First-principles data

compound & case & method & remark & result \\
\hline
unpassivated Ge(100) p(2×2) surface with buckled dimers & reaction Ti(NMe2)4 → Ti(NMe2)3* + NMe2* (dissociative adsorption), periodic surface cell, 1.28 nm² & r2SCAN+rVV10 & - & zero-point energy correction to the reaction energy from the separated reactants to the product 0.04 eV \\
Ru(10-10) with 1.1 Cl per nm² on its terrace & etch step *RuO2 + *Cl → RuO2Cl(g) (the Ru is an adatom, and takes Cl from the terrace), 0.92 nm² cell & r2SCAN+rVV10 & r2SCAN+rVV10's magnetism here may be an artefact; the open-shell product is less sure & ZPE(separated products) − ZPE(reactants) -0.03 eV \\
(2×1)-reconstructed Si(100) carrying one H on every dimer atom & etch step I(g) → I (on its neighbour Si and a further Si), with the surface's Si-Si parted (the first reaction of I• near the Si-Si back bond of (*Si)2(*SiH)SiI), 1.18 nm^2 surface supercell & r2SCAN+rVV10 & without the halogen atom's spin-orbit coupling & zero-point energy correction to the reaction energy, from separated reactants to product -0.01 eV \\
SiC (4H polytype, (0001) surface, each top Si singly H-terminated) & etch step (*C)3Si• + Br2(g) → (*C)3SiBr + Br(g) (the dangling bond taking Br from Br2), supercell cross-section 0.98 nm² & r2SCAN+rVV10 & on the hexagonally stacked one of this polytype's two terraces; without the halogen atom's spin-orbit coupling & vibrational zero-point energy of the separated products relative to that of the separated reactants 0.02 eV \\
θ-TaN(0001), with a full layer of NH in the places of the next N & reaction N-Ta(NtBu)(NEt2)2* + H → N-Ta(NtBu)(NEt2)(NEtCHMe)* + H2 (hydrogen abstraction by a radical; following N-H* + Ta(NtBu)(NEt2)3 → N-Ta(NtBu)(NEt2)2* + HNEt2; the grafted Ta is bonded to one N of the surface), 0.89 nm² cell & r2SCAN+rVV10 & a structure isn't fully relaxed; its electronic state is in doubt & zero-point vibrational contribution to the energy of reaction, from isolated reactants to isolated products -0.09 eV \\
amorphous-phase GeSe$_2$ & reaction Ge-Se + H2 → Ge-H + H-Se of one molecule with one Ge-Se bond, one scissile bond of 2.56 Å selected for a low-lying transition state, with 2 Se around the target Ge and 2 Ge around the leaving Se, whose other bond is at 111° to it & r2SCAN+rVV10 & a learned potential made the glass; other bonds change too & ZPE correction to the reaction energy (from the gas-phase molecule and pristine glass) 0.11 eV \\
Ta(110) with a terrace Br density of 0.8 per nm² & etch step *TaBr4 + *Br → TaBr5(g) (the Ta is an adatom, and takes Br from the terrace), 1.23 nm^2 surface supercell & r2SCAN+rVV10 & - & ZPE(separated products) − ZPE(reactants) -0.02 eV \\
SiO$_2$(101) surface (α-cristobalite) bearing 4.9 OH/nm² as single silanols & reaction O-BEt2* + O3 → O-BEt(OOOEt)* (oxidant's insertion; following O-H* + BEt3 → O-BEt2* + C2H6; the grafted B is bonded to one O of the surface), periodic surface cell, 1.63 nm² & r2SCAN+rVV10 & - & zero-point energy correction to the reaction energy from the separated reactants to the product 0.16 eV \\